DFT results

Within optB88-vdW//r²SCAN+rVV10, the reaction O-H* + MoO2Cl2 → O-MoO2Cl* + HCl at a full inhibitor layer of aniline (bound by aniline + OH* → C6H6N* + H2O; 4.5 per nm²), less one molecule per cell, on amorphous Al2O3 with 7.2 OH per nm² (1.11 nm² cell) (remark: not checked against measurements; a structure isn't fully relaxed; one patch of a glass that a learned potential made; the slab has a lower form) is found to have an energy of the separated products relative to the separated reactants of 0.09 eV.
Within rev-vdW-DF2 on r²SCAN+rVV10 geometries, the reaction Si-O + HBr → Si-Br + H-O of one molecule with one Si-O bond in organosilicate glass (SiCOH) with one methyl group to each Si (modelled as Si22C22O33H66) (at one 1.63 Å bond picked as typical, with the attacked Si bonded to 3 O and 1 C, and the leaving O to 2 Si at an angle of 130° to the bond) (remark: the same calculation in r2SCAN+rVV10 missed its lab check on reaction energies; the glass is a bond-switching model) is found to have a ΔE_r with respect to the isolated gas molecule and the empty glass host (exothermic if < 0) of 0.46 eV.
Within r²SCAN+rVV10, the reaction Ti(NMe2)4 → Ti(NMe2)3* + NMe2* (Ti(NMe2)4 = tetrakis(dimethylamido)titanium) at a full inhibitor layer of acetylacetone (enol) (bound by Hacac → C5H7O2* + ½ H2; 2.5 per nm²) on clean Ru(0001) surface (1.57 nm² cell) (remark: not checked against measurements; the inhibitors move aside, over an unknown barrier) is found to have a reaction energy before product desorption, relative to the separated reactants of 0.63 eV.
Within rev-vdW-DF2, H–H bond cleavage (H2* → 2 H*) on Rh(111) at a Cp precoverage of 2.5 per nm² (1.57 nm² cell) (remark: not checked against measurements; an adsorbed state may be short-lived) is found to have a ΔE_r (each adsorbed species calculated separately) of -0.69 eV.
Within rev-vdW-DF2, *Nb(CH3)3Cl → *Nb(CH3)3 + *Cl on NbSi2(10-12) (Si-terminated) (remark: this method puts whole depositions too far uphill; the surface itself rearranges) is found to have a ΔE_r (each adsorbed species calculated separately) of -0.47 eV.
The reaction [C4H7O]* + Mo(NtBu)2(NMe2)2 → NMe2* + [C4H7O]Mo(NtBu)2(NMe2)* (Mo(NtBu)2(NMe2)2 = bis(tert-butylimido)bis(dimethylamido)molybdenum) at a full inhibitor layer of butanal (bound by butanal → C4H7O* + ½ H2; 4.0 per nm²) on bare W(110) (1.48 nm² cell) was studied in optB88-vdW//r²SCAN+rVV10 (remark: not checked against measurements), where its reaction energy before product desorption, relative to the separated reactants equals 1.50 eV.
The etch step H(g) → H (on its neighbour Si), with the surface's Si-Si parted (the first reaction of H• near the Si-Si back bond of (*Si)2(*SiH)SiH) on Si(100) 2×1 with both atoms of every dimer bearing one H (1.18 nm² cell) was studied in r²SCAN+rVV10 (remark: not checked against measurements), where its ΔE from the separated reactants to the product equals -1.02 eV.
Within RPBE//rev-vdW-DF2, CCCHCHO* dissociation to CHCHCC* + O* at the (111) surface of copper (remark: not checked against measurements) is found to have a ΔE_r (each adsorbed species calculated separately) of 1.19 eV.
Within RPBE//r²SCAN+rVV10, the reaction WF6 → WF5* + F* (dissociative adsorption) on Mo(110) clean surface (1.12 nm² cell) (remark: not checked against measurements; other bonds change too) is found to have a ΔE_rxn from the separated reactants to the product of -1.79 eV.
Within r²SCAN+rVV10//rev-vdW-DF2, Al(C2H5)I2(a) → AlI2(a) + C2H5(a) at the Al-terminated Al3Ti(110) surface (remark: this method puts whole depositions too far uphill) is found to have a ΔE_r (each adsorbed species calculated separately) of 0.25 eV.
the reaction SiH2CH2CHCH2* → CH2CHCH2* + SiH2* on Si-terminated IrSi(011) (axes b < a < c) was studied in optB88-vdW//rev-vdW-DF2 (remark: not checked against measurements), where its ΔE_r (each adsorbed species calculated separately) equals -0.14 eV.
Within RPBE//rev-vdW-DF2, the dissociation of adsorbed Mo(NH2)F6 into adsorbed Mo(NH2)F5 and F on Mo/N-terminated β-Mo2N(001) (remark: this method puts whole depositions too far uphill) is found to have a ΔE_r (each adsorbed species calculated separately) of -0.93 eV.
Within rev-vdW-DF2 on r²SCAN+rVV10 geometries, the reaction Si-O + NH3 → Si-NH2 + H-O of one molecule with one Si-O bond in amorphous SiO2 containing one OH for every six silicon atoms (simulated as Si36O75H6) (at one 1.61 Å bond picked as typical, with the attacked Si bonded to 4 O, and the leaving O to 2 Si at an angle of 156° to the bond) (remark: the same calculation in r2SCAN+rVV10 missed its lab check on reaction energies; the glass is a bond-switching model) is found to have a ΔE_r with respect to the isolated gas molecule and the empty glass host (exothermic if < 0) of 0.99 eV.
the reaction CoCl* → Co* + Cl* on Co(0001) was studied in optB88-vdW//rev-vdW-DF2 (remark: this method puts whole depositions too far uphill), where its ΔE_r (each adsorbed species calculated separately) equals -0.09 eV.
Within HSE06-D3(BJ)//r²SCAN+rVV10, the reaction O-H* + TiCl4 → O-TiCl3* + HCl on methylated amorphous SiO2 as a model for SiOCH, with 2.8 Si–CH3 nm⁻² and 1.4 OH nm⁻² (1.45 nm² cell) (remark: not checked against measurements; one patch of a glass that a learned potential made; the slab may have a lower form) is found to have a reaction energy before product desorption, relative to the separated reactants of -0.72 eV, an energy of the separated products relative to the separated reactants of -0.36 eV and an energy cost of desorbing the volatile by-product of 0.36 eV.
Within optB88-vdW//rev-vdW-DF2, the elementary step *TiNI → *TiN + *I over N/Ti-terminated TiN(100) (remark: this method puts whole depositions too far uphill) is found to have a ΔE_r (each adsorbed species calculated separately) of 0.94 eV.
Within r²SCAN+rVV10//rev-vdW-DF2, the reaction CH3NH* → CH2NH* + H* on Al-terminated θ-CuAl2(001) (remark: not checked against measurements) is found to have a ΔE_r (each adsorbed species calculated separately) of 0.14 eV.
Within optB88-vdW//rev-vdW-DF2, the reaction cyclo[CCHCHCHCH]* → CHCHCHCCH* on Si-terminated NiSi2(111) (remark: not checked against measurements) is found to have a ΔE_r (each adsorbed species calculated separately) of 0.71 eV.
The reaction [C2H5O]* + HfCl4 → Cl* + [C2H5O]HfCl3 at a full inhibitor layer of ethanol (bound by EtOH + OH* → C2H5O* + H2O; 4.1 per nm²), less one molecule per cell, on a-TiO2 slab with 4.1 surface OH per nm² (1.46 nm² cell) was studied in HSE06-D3(BJ)//r²SCAN+rVV10 (remark: not checked against measurements; one patch of a glass that a learned potential made), where its energy of the separated products relative to the separated reactants equals -0.12 eV.
Within r²SCAN+rVV10//rev-vdW-DF2, cyclo[CH2CH2CH2CHCH]* + * → cyclo[CH2CH2CHCHCH]* + H* on Al3Sc(111) (Al/Sc-terminated) (remark: not checked against measurements) is found to have a ΔE_r (each adsorbed species calculated separately) of 0.22 eV.
Within r²SCAN+rVV10//rev-vdW-DF2, *CH2NH2 → *CH2NH + *H on Al3Ta(110) (Al-terminated) (remark: not checked against measurements) is found to have a ΔE_r (each adsorbed species calculated separately) of 0.67 eV.
The reaction H2 → H* + H* on clean Pt(111) surface (1.07 nm² cell) was studied in r²SCAN+rVV10 (remark: not checked against measurements; its electronic state is in doubt), where its reaction energy before product desorption, relative to the separated reactants equals -1.05 eV.
the reaction CNH2* → CNH* + H* on Si-terminated tetragonal WSi2(112) was studied in optB88-vdW//rev-vdW-DF2 (remark: not checked against measurements; the surface itself rearranges), where its ΔE_r (each adsorbed species calculated separately) equals -0.26 eV.
the reaction CH3CH* → CH2CH* + H* on Al/Ir-terminated IrAl(110) was studied in r²SCAN+rVV10//rev-vdW-DF2 (remark: not checked against measurements), where its ΔE_r (each adsorbed species calculated separately) equals -0.59 eV.
The reaction N-H* + Mo(NMe2)4 → N-Mo(NMe2)3* + HNMe2 (Mo(NMe2)4 = tetrakis(dimethylamido)molybdenum) on AlN(0001) with 75% of the surface Al atoms bearing NH2 and 25% bearing NH3 (1.00 nm² cell) was studied in HSE06-D3(BJ)//r²SCAN+rVV10 (remark: not checked against measurements; a structure isn't fully relaxed; the polar slab has an unscreened field), where its energy of the separated products relative to the separated reactants equals -0.23 eV.
cleavage of adsorbed cyclo[CH(SiH3)CHCHCHCH] into adsorbed cyclopentadienyl and adsorbed SiH3 on the mixed Co/Si-terminated CoSi(100) surface was studied in rev-vdW-DF2 (remark: not checked against measurements), where its ΔE_r (each adsorbed species calculated separately) equals -0.30 eV.
bond scission in CH2NH* giving CH2* and NH* on C49-TiSi2(021) terminated by Si atoms (lattice constants a < c < b) was studied in rev-vdW-DF2 (remark: not checked against measurements; the surface itself rearranges), where its ΔE_r (each adsorbed species calculated separately) equals -0.79 eV.
The reaction Si-Si + HF → Si-F + H-Si of one molecule with one Si-Si bond in a-Si:H with 10 at.% H (H12Si108 model) (at one 2.36 Å bond picked as typical, with the attacked Si bonded to 4 Si, and the leaving Si to 4 Si at angles of 88°, 102° and 111° to the bond) was studied in r²SCAN on r²SCAN+rVV10 geometries (remark: the same calculation in r2SCAN+rVV10 missed its lab check on reaction energies; a learned potential made the glass; other bonds change too; some cells of the glass have a lower form), where its ΔE_r with respect to the isolated gas molecule and the empty glass host (exothermic if < 0) equals 0.26 eV.
The reaction Ru(dmbd)(CO)3 → C9H9O3Ru* + H* (by C-H scission; Ru(dmbd)(CO)3 = tricarbonyl(2,3-dimethylbutadiene)ruthenium) on Co native oxide surface model: wurtzite CoO(0001), 5.7 OH/nm², all bridging (1.40 nm² cell) was studied in r²SCAN+rVV10 (remark: not checked against measurements), where its reaction energy before product desorption, relative to the separated reactants equals -0.16 eV.
the reaction SiN(C(CH3)(NCH3))(CH3)* → Me-amd* + Si* on Ni/Si-terminated NiSi(111) (Me-amd: N,N'-dimethylacetamidinate) was studied in r²SCAN+rVV10//rev-vdW-DF2 (remark: not checked against measurements), where its ΔE_r (each adsorbed species calculated separately) equals -0.33 eV.
Within RPBE//rev-vdW-DF2, the surface reaction RuO(OH)* + H* → RuO* + H2O* on the Ru/Si-terminated (110) surface of CsCl-type RuSi (remark: this method puts whole depositions too far uphill) is found to have a ΔE_r (each adsorbed species calculated separately) of 0.13 eV.
Within optB88-vdW//r²SCAN+rVV10, the reaction O-H* + SiMe3(NMe2) → O-SiMe3* + HNMe2 (SiMe3(NMe2) = (dimethylamino)trimethylsilane) on a-HfO2 slab with 6.7 surface OH per nm² (1.19 nm² cell) (remark: not checked against measurements; one patch of a glass that a learned potential made; other bonds change too) is found to have an energy of the separated products relative to the separated reactants of -0.53 eV and an energy cost of desorbing the volatile by-product of 0.68 eV.